Formula; Space group; System; Theory; Remark; Result; expt.
SnMgS2; #99; -; vdW-DF-cx; -; hole effective mass mh* harmonically averaged over directions 0.269 mₑ; -
Sb4Se5S; -; sheet, +0.8% uniaxial strain in its plane, at right angles to a shortest lattice vector; DFT (PBEsol); doubtful; hole effective mass mh* harmonically averaged over directions 0.770 mₑ; -
Cs3LuBr6; #225; at a pressure of 1.5 GPa; DFT (PBEsol); doubtful; hole effective mass mh* harmonically averaged over directions 2.269 mₑ; -
zinc-blende GaP; F-43m; +1% uniaxial strain along [110]; DFT-LDA; -; "hole effective mass mh* harmonically averaged over directions 0.209 mₑ; strain energy 0.873 meV per atom; uniaxial normal stress (compression negative) 1.393 GPa"; unstrained GaP (F-43m): hole mass 0.6 m_e (weighted average)
NaLaSn2O6; #225; at a pressure of 10 GPa; DFT (r2SCAN); doubtful; hole effective mass mh* harmonically averaged over directions 1.158 mₑ; -
plumbous iodide; -; nanosheet; DFT (r2SCAN); -; "hole effective mass mh* harmonically averaged over directions 1.268 mₑ; in-plane ⟨Y2D⟩ 14.40 N/m"; -
BiFe2AlO6; R3; -2.4% biaxial strain in the (0001) plane; DFT (PBE); -; "hole effective mass mh* harmonically averaged over directions 1.849 mₑ; largest single-site spin moment (m_max) 3.475 Bohr magnetons; strain energy 12.76 meV per atom; average in-plane stress (tensile positive) -7.266 GPa"; -
omeiite (OsAs2); Pnnm; -; DFT (PBE); -; hole effective mass mh* harmonically averaged over directions 1.070 mₑ; -
SrSnS3; #160; -; rev-vdW-DF2; -; hole effective mass mh* harmonically averaged over directions 1.254 mₑ; -
NaYbS2; #166; -; DFT (PBE); 4f levels left out; hole effective mass mh* harmonically averaged over directions 0.521 mₑ; -
lead(II) titanate; #221; at a pressure of 5 GPa; rev-vdW-DF2; -; hole effective mass mh* harmonically averaged over directions 0.420 mₑ; -
tetragonal perovskite barium metatitanate; -; [100] axis strained uniaxially by -1%; optB86b-vdW; doubtful; hole effective mass mh* harmonically averaged over directions 1.240 mₑ; -
Pb3SO6; -; sheet; DFT-LDA; -; hole effective mass mh* harmonically averaged over directions 1.208 mₑ; -
Al3P2As; P3m1; -; DFT (PBEsol); -; "hole effective mass mh* harmonically averaged over directions 0.306 mₑ; G_VRH 43.60 GPa; Young's modulus E in the Hill approximation 111.1 GPa; elastic stiffness c11 148.5 GPa; elastic stiffness c12 52.94 GPa"; -
GaAl3AsSb3; #8; -; DFT (PBE); -; hole effective mass mh* harmonically averaged over directions 0.104 mₑ; -
Sc5In3N8; #25; [010] axis strained uniaxially by +1.6%; DFT (r2SCAN); doubtful; hole effective mass mh* harmonically averaged over directions 0.658 mₑ; -
GeSi3O8; #42; -; DFT (r2SCAN); doubtful; hole effective mass mh* harmonically averaged over directions 1.642 mₑ; -
CdZnSeTe; #156; (11-20)-plane biaxial strain: +1.5%; DFT-LDA; -; "hole effective mass mh* harmonically averaged over directions 0.168 mₑ; strain energy 3.339 meV per atom; average in-plane stress (tensile positive) 1.298 GPa"; -
GeSiC2; #187; [0001] axis strained uniaxially by -0.5%; PBE+D3(BJ); -; hole effective mass mh* harmonically averaged over directions 0.521 mₑ; -
Zr3GeO8; #47; [010] axis strained uniaxially by +3%; DFT (r2SCAN); -; "hole effective mass mh* harmonically averaged over directions 2.177 mₑ; strain energy 11.29 meV per atom; uniaxial normal stress (compression negative) 10.08 GPa"; -
SnZnS2; #187; -; rVV10; doubtful; hole effective mass mh* harmonically averaged over directions 1.416 mₑ; -
HfZr3S8; #38; -; LAK; -; hole effective mass mh* harmonically averaged over directions 0.474 mₑ; -
ScGaAlN3; Imm2; -; revPBE; -; hole effective mass mh* harmonically averaged over directions 0.465 mₑ; -
yttrium orthoniobate; #115; at a pressure of 15 GPa; SCAN; doubtful; hole effective mass mh* harmonically averaged over directions 1.332 mₑ; -
cadmium(II) carbonate; #62; using the SrCO3 cell parameters; DFT (PBEsol); doubtful; hole effective mass mh* harmonically averaged over directions 3.471 mₑ; -
10H-zinc monosulfide; -; +1.6% biaxial strain in (0001), no Poisson relaxation; DFT (PBE); -; "hole effective mass mh* harmonically averaged over directions 0.367 mₑ; strain energy 4.757 meV per atom; average in-plane stress (tensile positive) 2.515 GPa"; unstrained ZnS (phase not stated): hole mass 0.58 m_e (300 K, zincblende and wurtzite not distinguished)
SiGe5N8; I-4; +1.5% biaxial strain in the (001) plane; DFT (PBE); doubtful; hole effective mass mh* harmonically averaged over directions 1.496 mₑ; -
AlB5N3P3; Cm; -; DFT (r2SCAN); doubtful; hole effective mass mh* harmonically averaged over directions 0.413 mₑ; -
AgCrS2; R3m; +1.5% uniaxial strain along [1-100]; DFT (PBEsol); doubtful; hole effective mass mh* harmonically averaged over directions 0.739 mₑ; -
Al8P7As; R3m; +1.5% biaxial strain in the (0001) plane; DFT (PBE); -; "hole effective mass mh* harmonically averaged over directions 0.416 mₑ; strain energy 5.126 meV per atom; average in-plane stress (tensile positive) 2.579 GPa"; -
GaAl2N3; #71; -; DFT-LDA; -; hole effective mass mh* harmonically averaged over directions 0.685 mₑ; -
CdBe4S5; R3m; -; mBJ; -; hole effective mass mh* harmonically averaged over directions 0.841 mₑ; -